DFT results

Crystal	System	Functional	Remark	Quadrupole coupling C_Q of ¹⁷O [MHz]
amorphous InGaZnO₄	O atom (bonded to 1 In and 3 Zn; 2.90 Å from the defect) at an O vacancy holding one H (charge -1; as H on metal; the missing O was bonded to 1 In and 3 Zn; nearest metals In at 1.4 Å, Zn at 2.2 Å, Zn at 2.4 Å, Zn at 3.0 Å and In at 3.2 Å)	HSE06 on r²SCAN geometries	such values missed their lab check; a learned potential made the glass; metals trap two of the electrons, and in HSE06 such forms are almost never as stable as charge +1; includes a lasting rearrangement of the glass	1.16